DFT results

formula; system; theory; remark; result
non-crystalline Se50Te26Si24; -; r2SCAN+rVV10; "a learned potential made the glass; its conductivities tend to be high"; "minimum thermal conductivity κ_min at 300 K from the Cahill model 0.23 W/(m K); Cahill minimum lattice thermal conductivity κ_min at high temperature 0.23 W/(m K); longitudinal speed of sound 2.05 km/s; transverse speed of sound 1.10 km/s"
non-crystalline Nb2O5/ZrO2/Ga2O3-doped TiO2 (9.8 mol% Nb2O5, 8 mol% ZrO2 and 5.2 mol% Ga2O3); -; r2SCAN+rVV10; a learned potential made the glass; "mass density 4.311 g/cm3; elastic modulus 116.567 GPa; mean number of nearest neighbours around a cation 5.648; average bond distance 1.961 Å; ΔE_f -3.138 eV atom⁻¹"
amorphous Ga8Te80S12; -; r2SCAN+rVV10; "a learned potential made the glass; the alloy has partly unmixed; this method failed its lab check; its conductivities tend to be low"; "harmonic Allen-Feldman heat conductivity at 300 K 0.138 W/(m K); thermal diffusivity (300 K) 0.118 mm²/s"
amorphous Si87O7C6 at 2.470 g/cm³; -; r2SCAN+rVV10; a learned potential made the glass; "harmonic c_V at 500 K 0.851 kJ/(kg K); harmonic c_V at 600 K 0.878 kJ/(kg K)"
amorphous Zr54Hf38Ba8 oxide; -; r2SCAN+rVV10; a learned potential made the glass; "site-averaged Ba Born charge 2.87 e; site-averaged Hf Born charge 4.98 e; site-averaged O Born charge -2.53 e; site-averaged Zr Born charge 5.06 e"
amorphous La49Hf23Zr16Sc12 oxide; -; r2SCAN+rVV10; a learned potential made the glass; "harmonic c_V at 100 K 0.158 kJ/(kg K); harmonic c_V at 150 K 0.231 kJ/(kg K); harmonic c_V at 200 K 0.284 kJ/(kg K); harmonic c_V at 250 K 0.321 kJ/(kg K); harmonic c_V at 300 K 0.347 kJ/(kg K); harmonic c_V at 400 K 0.378 kJ/(kg K)"
non-crystalline La2O3-Ta2O5-GeO2 (33.1 mol% La2O3 and 24.4 mol% Ta2O5, balance GeO2); -; r2SCAN+rVV10; a learned potential made the glass; "minimum thermal conductivity κ_min at 300 K from the Cahill model 0.76 W/(m K); Cahill minimum lattice thermal conductivity κ_min at high temperature 0.82 W/(m K); longitudinal speed of sound 4.30 km/s; transverse speed of sound 2.23 km/s"
amorphous Si51B36Al13 oxide; -; r2SCAN+rVV10; "a learned potential made the glass; the cells have voids"; "ion-clamped dielectric constant 2.23; total static dielectric constant 4.35"
non-crystalline Si0.6Al0.4O1.67N0.09; -; r2SCAN+rVV10; a learned potential made the glass; "site-averaged Al Born charge 2.70 e; site-averaged N Born charge -1.99 e; site-averaged O Born charge -1.68 e; site-averaged Si Born charge 3.18 e"
non-crystalline SiO2-Bi2O3-PbO (33.5 mol% PbO and 19.8 mol% Bi2O3, balance SiO2); -; r2SCAN+rVV10; "a learned potential made the glass; this method failed its lab check; its conductivities tend to be low"; "harmonic Allen-Feldman heat conductivity at 300 K 0.411 W/(m K); thermal diffusivity (300 K) 0.220 mm²/s"
non-crystalline P2O5-doped SiO2 (17 mol% P2O5); -; r2SCAN+rVV10; a learned potential made the glass; mass density 2.34 g/cm3
non-crystalline Zr0.3333O0.6667; Ni interstitial defect (Ni_i), site-averaged; hybrid DFT (HSE06); "this method missed its lab check; a learned potential made the glass"; "+3 → +2 charge transition level above the valence band top, atoms fixed in the relaxed structure of charge state +3 2.20 eV; E_c − E_vert(+3→+2) 3.01 eV; +2 → +1 charge transition level above the valence band top, atoms fixed in the relaxed structure of charge state +2 4.38 eV; E_c − E_vert(+2→+1) 0.82 eV; +1 → +2 charge transition level above the valence band top, atoms fixed in the relaxed structure of charge state +1 1.55 eV; E_c − E_vert(+1→+2) 3.66 eV"